Simulation summary

At the DFT-r2SCAN level, CaCu3Ga2 intermetallic (Cmmm) shows a G of 49 GPa and an elastic modulus of 126 GPa. At the DFT-r2SCAN level, a (001) slab of strontium cadmium arsenide Sr2CdAs2 (Cmc21) (remark: may be polar) shows a surface energy of 0.76 J/m².